{"formula": "Zn4Sb2Te3", "sg": "P-4m2", "xc": "r2SCAN+rVV10", "elastic shear modulus [GPa]": 22, "elastic modulus (E) [GPa]": 56}
{"formula": "HgCdBe3Se5", "sg": "P21", "xc": "r²SCAN", "high-frequency dielectric constant ε∞ (r2SCAN)": 6.60}
{"formula": "InSbO4", "sg": "P21/c", "xc": "the study of doping limits (r2SCAN, against HSE06's band edges)", "lowest Fermi level attainable by p-type doping, referenced to the VBM [eV]": 1.73, "E_CBM − E_pin for n-type doping [eV]": -1.30}
{"formula": "CsZr14Ga4Si8Bi2", "sg": "Immm", "xc": "r²SCAN", "V/N [Å³/atom]": 20.3}
{"formula": "Cs15LiPd8I16Cl32", "sg": "Cm", "xc": "HSEsol", "calculated density [g cm⁻³]": 4.25, "decomposition energy (negative if stable) [meV atom⁻¹]": 16}
{"formula": "CuBe3AlO5", "sg": "P63mc", "xc": "r2SCAN+U", "elastic shear modulus [GPa]": 116, "elastic modulus (E) [GPa]": 294}
{"formula": "W5Os4C4(0001) slab", "sg": "P63/mmc", "xc": "r²SCAN", "surface energy [J/m^2]": 3.03}
{"formula": "HgMoO4", "sg": "C2/c", "xc": "r²SCAN", "magnetic moment per atom [Bohr magnetons per atom]": 0.00}